crystal & symmetry & system & method & computed band gap [eV] \\
\hline
HfCo$_{2}$P$_{2}$(10$\bar{1}$1) slab & P$\bar{3}$m1 & 13.9 Å film & HISS & 0.00 \\